DFT results

| crystal | space group | functional | remark | TaPd2–NbPd2 mixing energy (I4/mmm endmembers as reference) [meV per atom] |
|---|---|---|---|---|
| Ta3NbPd8 | Immm, no. 71 | DFT (LDA) | doubtful: it includes the strain energy of another functional's geometry | 0.309 |
| TaNb3Pd8 | Immm | DFT (LDA) | doubtful: it includes the strain energy of another functional's geometry | 0.279 |